Computed values

[LAK on r2SCAN geometries] amorphous In-Ga-Zn-O (In:Ga:Zn = 3:1:1), O atom (bonded to 4 In at 2.05 to 2.32 Å), defect-free, melt-quenched sample 1 (remark: such values missed their lab check; a learned potential made the glass): C_Q(¹⁷O) = 1.21 MHz
[LDA] noncentrosymmetric orthorhombic Pca2₁ polymorph of Hf0.5Zr0.5O2, film orientation (101), -3% biaxial strain, Hf16Zr16O64 simulation cell, one quasi-random structure (remark: not checked against measurements): unit-cell parameter a = 5.201 angstrom, cell parameter b = 4.847 angstrom, cell parameter c = 5.002 angstrom
[RPBE] Σ31 (7-32)[11-2] symmetric tilt grain boundary in rock-salt TiN (remark: not checked against measurements): W_sep (work of separation) = 1.87 J/m^2
[HISS] F_O in a-InGaZnO4, O site with Ga–O = 1.89 Å, Zn–O = 1.95 Å and In–O = 2.12 Å before defect formation (remark: a learned potential made the glass; not checked against measurements; one site in one model): reaction energy ΔE for V_O (charge 0) + ½F2 → filled site (charge +1) with E_F at the conduction band minimum (negative if favourable) = -5.09 eV, reaction energy ΔE for V_O (charge +2) + ½F2 → filled site (charge +1) with E_F at the conduction band minimum (negative if favourable) = -5.71 eV
[HSE06] α-quartz silicon dioxide, Cu at an interstitial site, charge 0, spin 1/2, about C2 symmetry, nucleus: O with 2 Si at 1.63 to 1.64 Å and 1 Cu at 2.15 Å, 2.15 Å from the atom with the most spin, mean of 2 alike (remark: this charge is never the stable one): principal component of A(¹⁷O) with the smallest absolute value = -20.4 MHz, ¹⁷O HFC principal value A_ii (second largest in magnitude) = -20.5 MHz, oxygen-17 hyperfine interaction tensor eigenvalue farthest from zero = -25.8 MHz, core correction A_1c to the ¹⁷O Fermi-contact hyperfine coupling = 0.85 MHz
[ωB97M-V/SMD//B3LYP-D4] the aqueous cleavage of the Si-Br bond of Si(SiH3)3-Br (a cluster model of silicon after a halogen's etch) by HF, 1 further explicit water, etchant at 1 mol/L, associative path (remark: this method missed its lab check): reactant-complex free energy at 25 °C, referenced to the free reactants = 31.2 kJ mol⁻¹, Gibbs free energy difference ΔG at 25 °C of transition state 1 (Si-F formation accompanied by H transfer) with respect to the sum of the isolated reactants = 35.0 kJ mol⁻¹, Gibbs free energy change for forming the intermediate adduct from the separated reactants at 25 °C = 30.9 kJ mol⁻¹, product-complex free energy at 25 °C, referenced to the free reactants = 21.6 kJ mol⁻¹
[harmonic transition-state theory on rev-vdW-DF2] surface reaction HCOOH(ad) → COOH(ad) + H(ad) on ethylbenzene-modified Ru(0001) (1.3 molecules nm⁻²), 1.59 nm² cell, PhEt: ethylbenzene (remark: this method missed its lab check on clean surfaces' barriers; any barrier to entering the layer is left out): common logarithm of the reaction probability per surface collision from the gas phase at 300 °C, layer blocking not included = -0.1
[scalar-relativistic r2SCAN] nitrogen–bromine neutral-atom pair in isolation, lowest-energy electronic state found: ε_HOMO(R = 0.9 Å) = -4.25 eV, ε_HOMO(R = 1 Å) = -4.37 eV, ε_HOMO(R = 1.1 Å) = -4.60 eV, ε_HOMO(R = 1.2 Å) = -4.88 eV, ε_HOMO(R = 1.3 Å) = -5.21 eV, ε_HOMO(R = 1.4 Å) = -5.58 eV